Calculated properties

crystal & symmetry & system & theory & remark & result \\
\hline
Ru6CoSi7 & P4/mmm, tetragonal & - & LDA (VWN) & - & density of states within about 0.4 eV of the Fermi level 0.253 states/eV per atom \\
UNi2B2C & I4/mmm, tetragonal & - & DFT-LDA & - & density of states within about 0.4 eV of the Fermi level 1.071 states/eV per atom; largest spin moment on one atom 0.767 μB \\
V2MoSe6 & P-1 & - & r2SCAN meta-GGA & - & density of states within about 0.4 eV of the Fermi level 0.466 states/eV per atom \\
Si3C2Sn & P3m1, trigonal & -0.75% isotropic strain within the (0001) plane & HSE06 hybrid DFT & - & density of states within about 0.4 eV of the Fermi level 0.082 states/eV per atom; energy relative to the unstrained cell 1.491 meV/atom; mean in-plane stress, positive in tension -2.206 GPa \\
TaSe5 & Cmcm, orthorhombic & under an applied pressure of 4.5 GPa & HISS & - & density of states within about 0.4 eV of the Fermi level 0.241 states/eV per atom \\
Ti4FeCo3 & P4/mmm, tetragonal & - & DFT (PBEsol) & - & density of states within about 0.4 eV of the Fermi level 1.030 states/eV per atom; spin polarisation near the Fermi level 11.89 %; largest spin moment on one atom 0.738 μB \\
Ba4BiO6 & R-3c, rhombohedral & (10-10) biaxial strain, ε∥ = +2.4%, ε⊥ = 0 & BLYP & - & density of states within about 0.4 eV of the Fermi level 0.236 states/eV per atom \\
Sc2CrNi9 & P4/mmm, tetragonal & uniaxially strained by +1.5% along [001] & r2SCAN meta-GGA & - & density of states within about 0.4 eV of the Fermi level 0.823 states/eV per atom; spin polarisation near the Fermi level 49.35 %; largest spin moment on one atom 2.193 μB \\
Ge8SiC7 & P3m1 & at 1.5 GPa & LDA+SOC & - & density of states within about 0.4 eV of the Fermi level 0.243 states/eV per atom \\
Ba2InTe4 & P21/m, monoclinic & (001) biaxial strain, ε∥ = +3%, ε⊥ = 0 & r2SCAN meta-GGA & - & density of states within about 0.4 eV of the Fermi level 0.101 states/eV per atom; energy relative to the unstrained cell 12.77 meV/atom; mean in-plane stress, positive in tension 1.706 GPa \\
Mg2GdPd & I4/mmm, tetragonal & - & LDA+U & doubtful: it relaxed to a cell whose proportions differ from the given one's by over 8% & density of states within about 0.4 eV of the Fermi level 0.625 states/eV per atom; largest spin moment on one atom 7.046 μB \\
Ti2RhNiAg2Al2 & F222, orthorhombic & - & r2SCAN meta-GGA & - & density of states within about 0.4 eV of the Fermi level 0.623 states/eV per atom; energy relative to the P-4m2 order 86.40 meV/atom \\